- ZrW [#166]: DFT-r2SCAN density 11.56 g/cm^3, decomposition energy (negative if stable) 34 meV atom⁻¹, energy of cohesion 6.90 eV/atom, density of states at the Fermi level 0.71 per eV per atom
- La2ZnNiS6 [#1]: r2SCAN+rVV10 density 4.81 g/cm^3, decomposition energy (negative if stable) 125 meV atom⁻¹, energy of cohesion 4.84 eV/atom, density of states at the Fermi level 0.19 per eV per atom
- GdCu3O3 [#194]: DFT-r2SCAN density 6.58 g/cm^3, decomposition energy (negative if stable) 316 meV atom⁻¹, energy of cohesion 4.80 eV/atom, density of states at the Fermi level 0.31 per eV per atom
- YMn2GeC [#63]: DFT-r2SCAN density 6.26 g/cm^3, decomposition energy (negative if stable) 33 meV atom⁻¹, energy of cohesion 4.87 eV/atom, density of states at the Fermi level 0.46 per eV per atom